Calculated properties

| Compound | Symmetry | Theory | Remark | Heat of formation [eV atom⁻¹] |
|---|---|---|---|---|
| GaAlRu | Fdd2 | HSE06 hybrid DFT | - | -0.74 |
| In3HgZn2Ba6 | Immm | r2SCAN-L | doubtful: it includes the strain energy of another functional's geometry | -0.39 |
| ordered Sr3Sn0.5Ge0.5O | Imm2 | MACE-MPA-0 (machine-learned potential) | - | -1.52 |
| Cu2ThBa2S5 | C2/m | DFT (PBEsol) | - | -1.63 |
| Zr2Y3CaN6 | C2/m | MS-PBEl | doubtful: it includes the strain energy of another functional's geometry | -1.60 |
| USbTe | P4/nmm | MACE-MPA-0 (machine-learned potential) | - | -0.56 |
| CoLa2Ge2 | C2/m | BEEF-vdW | doubtful: it includes the strain energy of another functional's geometry | -0.65 |
| Al6NiCu3Co2 | Pm | r2SCAN meta-GGA | - | -0.42 |